Zr2TaC3(10-10) surface (P-3m1), 5.6 Å film; DFT-LDA (remark: doubtful: it includes the strain energy of another functional's geometry); γ_surf: 3.64 J/m^2
PdAl2(311) surface (Fm-3m), 7.1 Å film; PET-MAD-S 1.6 (machine-learned potential); γ_surf: 1.69 J/m^2
ordered W0.5Mo0.5Si2(010) surface (Pmmn), 15.7 Å film; GGA-PBE; γ_surf: 2.42 J/m^2
TaN(10-10) surface (P-62m), 16.5 Å film; MACE-MPA-0 (machine-learned potential); γ_surf: 1.73 J/m^2